Simulation summary

## GeInTe₃ in R3̄, rhombohedral
r2SCAN with spin-orbit coupling results
band gap with spin-orbit coupling in r2SCAN: 0.74 eV

## GeLaNaSe₄ in Ama2, orthorhombic
r2SCAN with spin-orbit coupling results
band gap with spin-orbit coupling in r2SCAN: 1.64 eV